First-principles data

Compound & Symmetry & Case & Functional & Remark & Result \\
\hline
tetragonal WSi$_2$ & I4/mmm, #139 & H diffusing interstitially, tunneling neglected, along the fastest diffusion direction, which lies in the (001) plane & r2SCAN + harmonic transition-state theory & not checked against measurements & log10 diffusivity (m²/s, T = 100 °C) -10.6; log10 diffusivity (m²/s, T = 400 °C) -8.6; log10 diffusivity (m²/s, T = 800 °C) -7.6; effective activation energy of diffusivity, −k$_B$ d(ln D)/d(1/T), at 400 °C 0.34 eV; log10 of the diffusion pre-exponential factor D$_0$ (m²/s) at 400 °C -6.0 \\
cubic TiC & Fm$\bar{3}$m, #225 & I diffusing interstitially, stable configuration: substitutional I on the C sublattice plus the ejected C atom & RPBE + harmonic transition-state theory on rescaled r2SCAN geometries and vibrations & not checked against measurements; the small cell strains the interstitial, raising its energy; the small cell strains the saddle, raising its energy; a lower path may have been missed; most of the impurity would be trapped at vacancies, so a measured diffusivity would be lower & log10 diffusivity (m²/s, T = 100 °C) -73.2; log10 diffusivity (m²/s, T = 400 °C) -43.4; log10 diffusivity (m²/s, T = 800 °C) -29.5; effective activation energy of diffusivity, −k$_B$ d(ln D)/d(1/T), at 400 °C 4.96 eV; log10 of the diffusion pre-exponential factor D$_0$ (m²/s) at 400 °C -6.3 \\
tetragonal TiAl$_3$ & I4/mmm, #139 & He diffusing interstitially, along [001], the slowest diffusion direction & r2SCAN+rVV10 + harmonic transition-state theory on rescaled r2SCAN geometries and vibrations & not checked against measurements; most of the impurity would be trapped at vacancies, so a measured diffusivity would be lower & log10 diffusivity (m²/s, T = 100 °C) -17.8; log10 diffusivity (m²/s, T = 400 °C) -12.1; log10 diffusivity (m²/s, T = 800 °C) -9.4; effective activation energy of diffusivity, −k$_B$ d(ln D)/d(1/T), at 400 °C 0.96 eV; log10 of the diffusion pre-exponential factor D$_0$ (m²/s) at 400 °C -4.9 \\
hexagonal Os & P6$_3$/mmc, #194 & N diffusing interstitially, fastest direction: [001] & r2SCAN + harmonic transition-state theory & this method missed its lab check on diffusivities; reaching this path from the most stable site may cost more & log10 diffusivity (m²/s, T = 100 °C) -22.5; log10 diffusivity (m²/s, T = 400 °C) -15.3; log10 diffusivity (m²/s, T = 800 °C) -12.0; effective activation energy of diffusivity, −k$_B$ d(ln D)/d(1/T), at 400 °C 1.19 eV; log10 of the diffusion pre-exponential factor D$_0$ (m²/s) at 400 °C -6.4 \\
one nitrogen atom introduced into the amorphous Ru$_{72}$B$_{28}$ structure & - & without quantum tunnelling, averaged across cells & PBEsol + harmonic transition-state theory on rescaled r2SCAN geometries and vibrations & not checked against measurements; a most stable site has a host atom moved to another place, and a lower one may have been missed; an unconverged hop may be higher; for H in metallic glasses such barriers are mostly above the measured ones; a learned potential made the glass; may be off by several orders of magnitude & log₁₀[D(25 °C)/(m²/s)] -34.0; log₁₀[D(100 °C)/(m²/s)] -28.5; log₁₀[D(400 °C)/(m²/s)] -18.8 \\
TiAl & P4/mmm & Br migration by the interstitial mechanism, in the fastest direction, along [001] & RPBE + harmonic transition-state theory on rescaled r2SCAN geometries and vibrations & not checked against measurements; run without spin, though r2SCAN would give the crystal moments; most of the impurity would be trapped at vacancies, so a measured diffusivity would be lower & log10 diffusivity (m²/s, T = 100 °C) -27.5; log10 diffusivity (m²/s, T = 400 °C) -17.9; log10 diffusivity (m²/s, T = 800 °C) -13.4; effective activation energy of diffusivity, −k$_B$ d(ln D)/d(1/T), at 400 °C 1.61 eV; log10 of the diffusion pre-exponential factor D$_0$ (m²/s) at 400 °C -5.9 \\
one argon atom introduced into the amorphous Ru$_{50}$Ta$_{50}$ structure & - & without quantum tunnelling, averaged across cells & r2SCAN + harmonic transition-state theory & not checked against measurements; a site's energy may be too low, if the glass itself settled; a most stable site has a host atom moved to another place, and a lower one may have been missed; the chain of hops may not join up in DFT; for H in metallic glasses such barriers are mostly above the measured ones; a learned potential made the glass; may be off by several orders of magnitude & log₁₀[D(25 °C)/(m²/s)] -53.2; log₁₀[D(100 °C)/(m²/s)] -43.9; log₁₀[D(400 °C)/(m²/s)] -27.4 \\
one fluorine atom introduced into the amorphous TaN structure & - & without quantum tunnelling, averaged across cells & PBEsol + harmonic transition-state theory on rescaled r2SCAN geometries and vibrations & not checked against measurements; a most stable site has a host atom moved to another place, and a lower one may have been missed; an unconverged hop may be higher; leaves out a cell with no converged saddle; for H in metallic glasses such barriers are mostly above the measured ones; a learned potential made the glass; may be off by several orders of magnitude & log₁₀[D(25 °C)/(m²/s)] -55.8; log₁₀[D(100 °C)/(m²/s)] -45.9; log₁₀[D(400 °C)/(m²/s)] -28.5 \\
hexagonal HfB$_2$ & P6/mmm, #191 & C diffusing interstitially, along [001], the slowest diffusion direction & PBEsol + harmonic transition-state theory on rescaled r2SCAN geometries and vibrations & not checked against measurements; most of the impurity would be trapped at vacancies, so a measured diffusivity would be lower & log10 diffusivity (m²/s, T = 100 °C) -32.1; log10 diffusivity (m²/s, T = 400 °C) -20.4; log10 diffusivity (m²/s, T = 800 °C) -14.9; effective activation energy of diffusivity, −k$_B$ d(ln D)/d(1/T), at 400 °C 1.95 eV; log10 of the diffusion pre-exponential factor D$_0$ (m²/s) at 400 °C -5.8 \\
hexagonal VSi$_2$ & P6$_2$22, #180 & Br diffusing interstitially, in its stable configuration Br displaces Si and occupies its site, in the direction of fastest diffusion, which lies in the (001) plane & RPBE + harmonic transition-state theory on rescaled r2SCAN geometries and vibrations & not checked against measurements; the lowest interstitial has a host atom off its site, which may take a high barrier to reach; in the undisturbed crystal it would dissolve less, bind to vacancies much more strongly and perhaps move faster; the small cell strains the saddle, raising its energy; most of the impurity would be trapped at vacancies, so a measured diffusivity would be lower & log10 diffusivity (m²/s, T = 100 °C) -28.1; log10 diffusivity (m²/s, T = 400 °C) -19.0; log10 diffusivity (m²/s, T = 800 °C) -14.8; effective activation energy of diffusivity, −k$_B$ d(ln D)/d(1/T), at 400 °C 1.50 eV; log10 of the diffusion pre-exponential factor D$_0$ (m²/s) at 400 °C -7.8 \\
TiSi2 & Cmcm & He migration by the interstitial mechanism, in the slowest direction, along [010] & RPBE + harmonic transition-state theory on rescaled r2SCAN geometries and vibrations & not checked against measurements; the barrier within one plane is at rougher settings; most of the impurity would be trapped at vacancies, so a measured diffusivity would be lower; reaching this path from the most stable site may cost more & log10 diffusivity (m²/s, T = 100 °C) -25.7; log10 diffusivity (m²/s, T = 400 °C) -16.2; log10 diffusivity (m²/s, T = 800 °C) -11.8; effective activation energy of diffusivity, −k$_B$ d(ln D)/d(1/T), at 400 °C 1.59 eV; log10 of the diffusion pre-exponential factor D$_0$ (m²/s) at 400 °C -4.3 \\
one sulfur atom introduced into the amorphous MoN structure & - & without quantum tunnelling, averaged across cells & RPBE + harmonic transition-state theory on rescaled r2SCAN geometries and vibrations & not checked against measurements; a most stable site has a host atom moved to another place, and a lower one may have been missed; an unconverged hop may be higher; leaves out a cell with no converged saddle; for H in metallic glasses such barriers are mostly above the measured ones; a learned potential made the glass; may be off by several orders of magnitude & log₁₀[D(25 °C)/(m²/s)] -63.1; log₁₀[D(100 °C)/(m²/s)] -51.9; log₁₀[D(400 °C)/(m²/s)] -32.0 \\
tetragonal Ta$_4$N$_3$ & I4/mmm, #139 & H diffusing interstitially, along [001], the slowest diffusion direction, tunneling neglected & RPBE + harmonic transition-state theory on rescaled r2SCAN geometries and vibrations & not checked against measurements & log10 diffusivity (m²/s, T = 100 °C) -49.1; log10 diffusivity (m²/s, T = 400 °C) -29.6; log10 diffusivity (m²/s, T = 800 °C) -20.7; effective activation energy of diffusivity, −k$_B$ d(ln D)/d(1/T), at 400 °C 3.23 eV; log10 of the diffusion pre-exponential factor D$_0$ (m²/s) at 400 °C -5.5 \\
one carbon atom introduced into the amorphous Ta$_4$N$_5$ structure & - & without quantum tunnelling, averaged across cells & PBEsol + harmonic transition-state theory on rescaled r2SCAN geometries and vibrations & not checked against measurements; a most stable site has a host atom moved to another place, and a lower one may have been missed; an unconverged hop may be higher; a cell of the glass isn't fully settled; the settled glass's own saddles weren't calculated, which makes the barrier unsure; for H in metallic glasses such barriers are mostly above the measured ones; a learned potential made the glass; may be off by several orders of magnitude & log₁₀[D(25 °C)/(m²/s)] -70.9; log₁₀[D(100 °C)/(m²/s)] -58.0; log₁₀[D(400 °C)/(m²/s)] -35.2 \\
orthorhombic MoN & Pnma, #62 & Cl diffusing interstitially, Cl replacing N at rest, the N atom expelled, D along [001] (slowest direction) & r2SCAN + harmonic transition-state theory & not checked against measurements; the small cell strains the interstitial, raising its energy; the small cell strains the saddle, raising its energy; an unconverged hop may be higher; a lower path may have been missed; most of the impurity would be trapped at vacancies, so a measured diffusivity would be lower & log10 diffusivity (m²/s, T = 100 °C) -74.8; log10 diffusivity (m²/s, T = 400 °C) -44.3; log10 diffusivity (m²/s, T = 800 °C) -30.3; effective activation energy of diffusivity, −k$_B$ d(ln D)/d(1/T), at 400 °C 5.06 eV; log10 of the diffusion pre-exponential factor D$_0$ (m²/s) at 400 °C -6.4 \\
one fluorine atom introduced into the amorphous Ru$_{37}$Ta$_{37}$N$_{26}$ structure & - & without quantum tunnelling, averaged across cells & r2SCAN + harmonic transition-state theory & not checked against measurements; mostly host atoms move at a saddle, so the prefactor is poor; a most stable site has a host atom moved to another place, and a lower one may have been missed; for H in metallic glasses such barriers are mostly above the measured ones; a learned potential made the glass; may be off by several orders of magnitude & log₁₀[D(25 °C)/(m²/s)] -56.0; log₁₀[D(100 °C)/(m²/s)] -46.0; log₁₀[D(400 °C)/(m²/s)] -28.5 \\